Simulation summary

We ran optB88-vdW//r²SCAN+rVV10 on the reaction Hf(NMe2)4 → C8H23HfN4* + H* (by C-H scission; Hf(NMe2)4 = tetrakis(dimethylamido)hafnium) at a full inhibitor layer of phenylphosphonic acid (bound by PhPO3H2 → PC6H6O3* + ½ H2; 2.0 per nm²) on bare W(110) slab (1.48 nm² cell) (remark: not checked against measurements; other bonds change too) and found that its reaction energy (from the separated reactants to the adsorbed products) is -1.84 eV.
We ran optB88-vdW//r²SCAN+rVV10 on Mo(CO)6 adsorbed on a full inhibitor layer of butanal (bound by butanal → C4H7O* + ½ H2; 5.6 per nm²), less one molecule per cell, on pristine (100) surface of TiN (1.78 nm² cell) (remark: not checked against measurements) and found that its molecular adsorption energy (negative if bound) is -0.66 eV.
When the reaction CCTBA → C12H9Co2O6* + H* (by C-H scission; CCTBA = dicobalt hexacarbonyl tert-butylacetylene) at a full inhibitor layer of butanethiol (bound by BuSH → C4H9S* + ½ H2; 5.7 per nm²) on bare Ru(0001) (1.57 nm² cell, gas at 10 Pa) is calculated with transition-state theory on optB88-vdW//r²SCAN+rVV10 (remark: not checked against measurements; a surface atom is drawn up, over an unknown barrier; from a constrained structure, not a true saddle; with estimated vibrations), the log10 of the rate constant of the reaction from the adsorbed state in s⁻¹ (250 °C) is -49.4.
We ran transition-state theory on r²SCAN+rVV10 on the reaction Ru(tmm)(CO)3 → Ru(tmm)(CO)2* + CO* (Ru(tmm)(CO)3 = tricarbonyl(trimethylenemethane)ruthenium) at a full inhibitor layer of methanesulfonic acid (bound by MeSO3H → CH3SO3* + ½ H2; 5.4 per nm²), less one molecule per cell, on bare Cu(111) slab (1.48 nm² cell, gas at 10 Pa) (remark: not checked against measurements; from a constrained structure, not a true saddle; the inhibitors move aside, over an unknown barrier; the reference layer relaxed to a lower form; with estimated vibrations) and found that its log10 of the prefactor of the reaction from the adsorbed state in s⁻¹ (250 °C) is 12.6 and its log10 of the rate constant of the reaction from the adsorbed state in s⁻¹ (250 °C) is -5.6.
When the reaction C10H23Si* + H2 → C10H24Si + H* at a full inhibitor layer of (dimethylamino)dimethyl(octyl)silane (bound by SiMe2(nOct)(NMe2) + H* → SiC10H23* + C2H7N; 0.7 per nm²) on methylated amorphous SiO2 (a model of SiOCH), with 2.8 Si-CH3 and 1.4 OH per nm² (1.45 nm² cell) is calculated with HSE06-D3(BJ)//r²SCAN+rVV10 (remark: r2SCAN+rVV10 missed its lab check on layers' densities and losses; crowded by its periodic images; one patch of a glass that a learned potential made; the slab may have a lower form), the activation barrier (from the adsorbed state) is 2.64 eV and the transition-state energy (relative to the separated reactants) is 2.54 eV.
When the reaction Hf(NO3)4 → Hf(NO3)3* + NO3* at a full inhibitor layer of (dimethylamino)trimethylsilane (bound by SiMe3(NMe2) + H* → SiC3H9* + C2H7N; 2.5 per nm²), less one molecule per cell, on a-HfO2 slab with 6.7 surface OH per nm² (1.19 nm² cell, gas at 10 Pa) is calculated with transition-state theory on rev-vdW-DF2//r²SCAN+rVV10 (remark: not checked against measurements; one patch of a glass that a learned potential made; the product can fall back, so it assumes a further step that takes 1 s; with estimated vibrations), the log10 of the net rate per site in s⁻¹, ignoring competing reactions (150 °C) is 1.0, the log10 of the net rate per site in s⁻¹, ignoring competing reactions (250 °C) is -1.1 and the log10 of the net rate per site in s⁻¹, ignoring competing reactions (350 °C) is -3.5.
When the reaction O-[C3H9Si]* + InCp → O-In* + [C3H9Si]C5H5 (InCp = (cyclopentadienyl)indium) at a full inhibitor layer of (dimethylamino)trimethylsilane (bound by SiMe3(NMe2) + H* → SiC3H9* + C2H7N; 2.7 per nm²) on amorphous Al2O3 with 7.2 OH per nm² (1.11 nm² cell, gas at 10 Pa) is calculated with transition-state theory on rev-vdW-DF2//r²SCAN+rVV10 (remark: not checked against measurements; an unconfirmed saddle; one patch of a glass that a learned potential made; the slab has a lower form; with estimated vibrations), the log10 of the net rate per site in s⁻¹, ignoring competing reactions (150 °C) is -22.7, the log10 of the net rate per site in s⁻¹, ignoring competing reactions (250 °C) is -18.3 and the log10 of the net rate per site in s⁻¹, ignoring competing reactions (350 °C) is -15.3.
When the reaction Ge-H* + AsH3 → Ge-AsH2* + H2 on Ge(100)-(2×1), with one H on each dimer atom (1.28 nm² cell) is calculated with HSE06-D3(BJ)//r²SCAN+rVV10 (remark: not checked against measurements), the reaction energy (from the separated reactants to the adsorbed products) is -0.68 eV, the reaction energy (from the separated reactants to the separated products) is -0.61 eV and the desorption energy of the gaseous product is 0.07 eV.
We ran r²SCAN+rVV10 on the reaction C8H18O3P* + H2 → OctPO3H2 + H* at a full inhibitor layer of octylphosphonic acid (bound by OctPO3H2 → PC8H18O3* + ½ H2; 5.9 per nm²) on bare Mo(110) slab (1.54 nm² cell) (remark: this method missed its lab check on layers' densities and losses) and found that its transition-state energy (relative to the separated reactants) is 1.09 eV, its reaction energy (from the separated reactants to the adsorbed products) is 1.09 eV and its reaction energy (from the separated reactants to the separated products, with the surface annealed) is 1.52 eV.
We ran transition-state theory on r²SCAN+rVV10 on the reaction Cl* + SiH3Cl → H* + SiH2Cl2 on Cl/Si0.5Ge0.5(100)-(2×1) (two Cl per dimer, one on each atom) (1.22 nm² cell, gas at 10 Pa) (remark: this method missed its lab check on sticking probabilities; one random arrangement of the alloy) and found that its Arrhenius activation energy of the reaction from the adsorbed state (250 °C) is 1.38 eV, its log10 of the prefactor of the reaction from the adsorbed state in s⁻¹ (250 °C) is 11.0, its log10 of the rate constant of the reaction from the adsorbed state in s⁻¹ (250 °C) is -2.3, its log10 of the reverse rate constant in s⁻¹ (250 °C) is -0.2 and its log10 of the reaction probability per collision (250 °C) is -16.2.
When the reaction HfCl4 → HfCl3* + Cl* at a full inhibitor layer of (dimethylamino)trimethylsilane (bound by SiMe3(NMe2) → SiC5H14N* + ½ H2; 1.9 per nm²), less one molecule per cell, on bare Ir(111) slab (1.59 nm² cell, gas at 10 Pa) is calculated with transition-state theory on optB88-vdW//r²SCAN+rVV10 (remark: not checked against measurements; with estimated vibrations), the Arrhenius activation energy of the reaction from the adsorbed state (250 °C) is 0.40 eV, the log10 of the rate constant of the reaction from the adsorbed state in s⁻¹ (250 °C) is 9.3, the log10 of the reverse rate constant in s⁻¹ (250 °C) is 11.4 and the log10 of the forward rate per site in s⁻¹, ignoring the reverse reaction (250 °C) is 4.1.
When the reaction O-H* + HfCp(OMe)3 → O-Hf(C5H5)(OMe)2* + MeOH (HfCp(OMe)3 = (cyclopentadienyl)trimethoxohafnium) on OH-terminated disordered RuO2 layer on Ru(0001) at 3.8 OH/nm², modelling native ruthenium oxide (1.57 nm² cell) is calculated with optB88-vdW//r²SCAN+rVV10 (remark: not checked against measurements; its electronic state is in doubt; one patch of a glass that a learned potential made; the path is probably at a poor site), the reaction energy (from the separated reactants to the separated products) is -0.71 eV and the reaction energy (from the separated reactants to the separated products, with the surface annealed) is -1.13 eV.
We ran optB88-vdW//r²SCAN+rVV10 on the reaction Hf(MeCp)2Me2 → Hf(MeCp)2Me* + Me* (Hf(MeCp)2Me2 = dimethylbis(methylcyclopentadienyl)hafnium) on a-MoO3 with 4.1 OH/nm² (Mo native oxide model) (1.46 nm² cell) (remark: r2SCAN+rVV10 missed its lab check on barriers; from a constrained structure, not a true saddle; one patch of a glass that a learned potential made) and found that its activation barrier (from the adsorbed state) is 0.85 eV and its transition-state energy (relative to the separated reactants) is -0.30 eV.
When the reaction C5H4N* + H2 → pyridine + H* at a full inhibitor layer of pyridine (bound by pyridine → C5H4N* + H*; 3.8 per nm²) on clean (001) surface of C54-type TiSi2 (1.57 nm² cell, gas at 10 Pa) is calculated with transition-state theory on rev-vdW-DF2//r²SCAN+rVV10 (remark: r2SCAN+rVV10 missed its lab check on layers' densities and losses; may be too slow, as its settled product isn't used; other bonds change too; the slab has a lower form), the Arrhenius activation energy of desorption of the gaseous product (250 °C) is 1.15 eV and the log10 of the rate constant of desorption of the gaseous product in s⁻¹ (250 °C) is 6.0.
We ran optB88-vdW//r²SCAN+rVV10 on the reaction Ru(dmbd)(CO)3 → C9H9O3Ru* + H* (by C-H scission, on the surface's metal atoms; Ru(dmbd)(CO)3 = tricarbonyl(2,3-dimethylbutadiene)ruthenium) on clean c-TaN(100), distorted (1.54 nm² cell) (remark: r2SCAN+rVV10 missed its lab check on barriers; a structure isn't fully relaxed; its electronic state is in doubt; other bonds change too; the ideal slab's distortion is peculiar to this cell) and found that its transition-state energy (relative to the separated reactants) is -1.89 eV.
We ran optB88-vdW//r²SCAN+rVV10 on the reaction Ru(chd)(cymene·H)* + H2 → Ru(cymene·H)(H2)* + chd on amorphous WO3 with 4.1 OH per nm² (a model of tungsten's native oxide), carrying the product of O-H* + Ru(cymene)(chd) → O-Ru(chd)(cymene·H)* (1.46 nm² cell) (remark: not checked against measurements; one patch of a glass that a learned potential made) and found that its reaction energy (from the separated reactants to the separated products) is 0.93 eV.
When the reaction Si-H* + Hf(MeCp)2Me(OMe) → Si-Hf(MeCp)2(OMe)* + CH4 (Hf(MeCp)2Me(OMe) = methoxo(methyl)bis(methylcyclopentadienyl)hafnium) on Si(100)(2×1) saturated with one NH2/H pair per dimer (all NH2 on one side of the row) (1.18 nm² cell) is calculated with r²SCAN+rVV10 (remark: this method missed its lab check on barriers), the transition-state energy (relative to the separated reactants) is 0.76 eV.
When the reaction [C4H9O3P]H* + MoCl5 → [C4H9O3P]MoCl4* + HCl at a full inhibitor layer of butylphosphonic acid (bound by BuPO3H2 + OH* → PC4H10O3* + H2O; 4.7 per nm²) on a-Ta2O5 slab with 4.7 surface OH per nm² (1.27 nm² cell, gas at 10 Pa) is calculated with transition-state theory on HSE06-D3(BJ)//r²SCAN+rVV10 (remark: not checked against measurements; an unconfirmed saddle; one patch of a glass that a learned potential made; the slab has a lower form; with estimated vibrations), the log10 of the net rate per site in s⁻¹, ignoring competing reactions (550 °C) is -12.5.
We ran r²SCAN+rVV10 on the reaction O-H* + Ru(EtCp)2 → O-Ru(EtCp)* + EtCpH (Ru(EtCp)2 = bis(ethylcyclopentadienyl)ruthenium) at a full inhibitor layer of butanethiol (bound by BuSH + OH* → C4H9S* + H2O; 5.8 per nm²) on hydroxylated hexagonal La2O3(0001), with 10.0 OH per nm² (1.20 nm² cell) (remark: not checked against measurements; crowded by its periodic images; from a constrained structure, not a true saddle; the slab has a lower form; the surface has many forms, and lower ones may exist) and found that its activation barrier (from the adsorbed state) is 12.62 eV.
We ran rev-vdW-DF2//r²SCAN+rVV10 on the reaction [C9H21NO3Si]H* + Hf(NMe2)4 → [C9H21NO3Si]Hf(NMe2)3* + HNMe2 (Hf(NMe2)4 = tetrakis(dimethylamido)hafnium) at a full inhibitor layer of (3-aminopropyl)triethoxysilane (bound by APTES → SiC9H22NO3* + H*; 1.7 per nm²) on amorphous Si3N4 surface with 4.3 NH2 nm⁻² and 4.3 NH nm⁻² (1.16 nm² cell) (remark: not checked against measurements; an unconfirmed saddle; its edge-sharing tetrahedra may be unusually reactive; one patch of a glass that a learned potential made; the reference layer relaxed to a lower form; the slab has a lower form) and found that its transition-state energy (relative to the separated reactants) is 0.12 eV and its activation barrier (from the adsorbed state) is 0.91 eV.
We ran rev-vdW-DF2//r²SCAN+rVV10 on the reaction O-H* + Hf(MeCp)2Me(OMe) → O-Hf(MeCp)2Me* + MeOH (Hf(MeCp)2Me(OMe) = methoxo(methyl)bis(methylcyclopentadienyl)hafnium) on amorphous Si2N2O with 1.7 NH2, 3.4 OH and 3.4 NH per nm² (1.18 nm² cell) (remark: r2SCAN+rVV10 missed its lab check on barriers; its edge-sharing tetrahedra may be unusually reactive; one patch of a glass that a learned potential made; the slab has a lower form) and found that its activation barrier (from the adsorbed state) is 0.66 eV and its transition-state energy (relative to the separated reactants) is -0.38 eV.
We ran optB88-vdW//r²SCAN+rVV10 on the reaction Si-H* + Mo(PhEt)2 → Si-Mo(PhEt)(PhEt·H)* (Mo(PhEt)2 = bis(ethylbenzene)molybdenum) on 4H-SiC(0001), with one H on each top Si atom (0.98 nm² cell) (remark: r2SCAN+rVV10 missed its lab check on barriers; a higher saddle may lie on the way; a lower path may exist; a structure isn't fully relaxed; crowded by its periodic images; on the hexagonally stacked one of this polytype's two terraces; other bonds change too) and found that its transition-state energy (relative to the separated reactants) is 2.06 eV.